Calculated properties

| formula | symmetry | method | remark | net magnetic moment [μB/atom] |
|---|---|---|---|---|
| Cd₅(SH)₂S₃Br₂ | P2₁/m | HSE06+D3 | - | 0.00 |
| Ba₂PdH₄ | P2₁/m | r²SCAN+rVV10 | - | 0.00 |
| Co₃Al₂Si₃O₁₂ | Ia3̄d | r²SCAN+U | - | 0.00 |
| Ag3Al2Si3BO12 | Cc | HSE06 hybrid DFT | - | 0.00 |
| Mg₃HgTe₄ | P4̄3m | HSEsol | - | 0.00 |
| CsRbTa₄O₁₀F₂ | I4̄m2 | r2SCAN meta-GGA | - | 0.00 |
| AcFe₉Si₄ | I4/mcm | r2SCAN meta-GGA | the magnetic order is undecided | 1.60 |
| CoAlO₃ | Pna2₁ | r2SCAN meta-GGA | - | 0.00 |
| KNa₂AuO₂ | Ibam | r2SCAN meta-GGA | - | 0.00 |
| Mg23SnTe18S6 | Amm2 | HSEsol | - | 0.00 |
| CuBe₇Zn₄ | R3̄m | r2SCAN meta-GGA | - | 0.00 |
| AuBO₃ | P2₁/m | r²SCAN+rVV10 | - | 0.00 |